Calculated properties

crystal & space group & case & method & remark & result \\
\hline
GaPt2Zr2 & C2/c, #15 & - & PBEsol & - & lowest optical phonon at the zone centre (negative if imaginary) 61.75 cm⁻¹ \\
InFe4Ti & F-43m, #216 & W_Ti, 1 in 4 & r2SCAN & doubtful & substitution energy 1.66 eV \\
Zr3TiNi4In2Sb2 & C2 & - & HSE06 & doubtful & hole mass (harmonic mean over directions) 0.631 m_e \\
IrNbTa2 & P42/mmc, #131 & neutral Nb_Ir, 32-atom cell & HSE06 & - & density of states within about 0.4 eV of the Fermi level 0.451 states/eV per atom \\
SnInSr2 & P21/m, #11 & (100) surface plane, 12.5 Å film & PBEsol & - & theoretical band gap 0.00 eV \\
Ge4Se7O & P1, #1 & - & LAK & doubtful: it includes the strain energy of another functional's geometry & formation energy -0.38 eV/atom \\
PtCo2 & I41/amd, #141 & (001) surface plane, 5.5 Å film & PBEsol & - & surface energy 2.40 J/m2 \\
PdTa2Se6 & C2/m, #12 & - & r2SCAN+D3(BJ)-ATM & - & density of states within about 0.4 eV of the Fermi level 0.150 states/eV per atom \\
GaCo4Se8 & F-43m, #216 & (001) surface plane, 10.0 Å film & PBEsol & - & density of states within about 0.2 eV of the Fermi level 0.475 states/eV per atom \\
La2CaO4 & Fd-3m, #227 & N_O, 1 in 32 & PBEsol & - & theoretical widest gap near the Fermi level 2.888 eV \\
Ac2MnO2Se2 & P-1 & neutral Se vacancy, 28-atom cell, from the pure elements & HSE06 & - & formation energy 4.54 eV \\
Nb2WMo & P4/mmm & neutral Mo vacancy, 32-atom cell & HSE03 & - & density of states within about 0.4 eV of the Fermi level 0.655 states/eV per atom \\
AuAg3La4 & Pm, #6 & - & SevenNet-l3i5 (machine-learned potential) & - & formation energy -0.41 eV/atom \\
FePdP & P4/nmm & (100) surface, 10.8 Å film & r2SCAN+rVV10 & - & magnetic moment 0.66 μB/atom \\
Cu2NiCo2 & R-3m, #166 & (10-11) surface plane, 6.4 Å film & PBEsol & - & magnetic moment 0.83 μB/atom \\
CuCa2Ge2 & C2/m, #12 & (010) surface plane, 8.6 Å film & PBEsol & - & density of states within about 0.2 eV of the Fermi level 0.459 states/eV per atom \\
Al2La3Mg & P4/mmm, #123 & Zn_Al, 1 in 8 & PBEsol & - & density of states within about 0.4 eV of the Fermi level 0.776 states/eV per atom \\
SrCaAl4O8 & Imm2 & neutral Al interstitial, 42-atom cell & HSE06 & - & theoretical widest gap near the Fermi level 2.734 eV; theoretical gap between filled and empty levels 1.603 eV; net spin moment of the cell 1 μB; largest spin moment on one atom 0.071 μB \\
CrMoAs2 & Pmc21 & (010) surface, 18.7 Å film & r2SCAN & - & density of states within about 0.2 eV of the Fermi level 0.748 states/eV per atom \\
Ga4NAs3 & Amm2, #38 & neutral Li_i, 32-atom cell & LDA & - & density of states within about 0.4 eV of the Fermi level 0.126 states/eV per atom \\
Pt3Rh & R-3m, #166 & (11-20) surface plane, 12.4 Å film & PBEsol & - & density of states within about 0.2 eV of the Fermi level 1.815 states/eV per atom \\
In2TaTi & P4/mmm, #123 & (110) surface plane, 8.3 Å film & PBEsol & - & density of states within about 0.2 eV of the Fermi level 0.868 states/eV per atom \\
RhYSb & F-43m, #216 & - & PET-OMat-S (machine-learned potential) & - & longitudinal speed of sound in a polycrystal 4.316 km/s; transverse speed of sound in a polycrystal 2.057 km/s; elastic Debye temperature 240.9 K \\
Ti3InN2 & P63/mmc & neutral Ti interstitial, 48-atom cell, from the pure elements & PBEsol & - & formation energy 6.10 eV \\